Calculated properties

According to RPBE on rescaled PBEsol geometries, S atom adsorption on the (111) surface of Cu [Fm-3m] (stepped (557) surface, unreconstructed, close-packed {100}-faceted steps, 12.4 Å terraces, S adsorbed every 7.6 Å along the step, coordinated to 2 Cu at its edge, 2 at its base and 1 in the terrace) (remark: not checked against measurements) has an E − E(most stable terrace site) of -0.32 eV.

According to PBEsol, F atom adsorption on the (0001) surface of Ru [P63/mmc] (close-packed A step (square-faceted riser), non-reconstructed (01-19) vicinal with terraces of mean width 10.5 Å bounded alternately by A and B steps, F midway between steps at an hcp hollow site with 3 terrace Ru neighbors, line density 1 F per 8.1 Å of step) (remark: not checked against measurements) has an E − E(most stable terrace site) of 0.12 eV.